Calculated properties

Sc4AgZn2Al (space group R-3m), (10-10) surface, 4.1-Å-thick slab / r²SCAN / mean distance to the nearest neighbour 2.761 Å / distance between the film's outermost nuclei 2.784 Å / shortest distance between two atoms 2.684 Å
Y2ZnGeN4 (space group Pm), As(N) (next to 2 Ge), 1-in-16 replacement / HSE (remark: doubtful: it includes the strain energy of another functional's geometry) / substitution energy -1.68 eV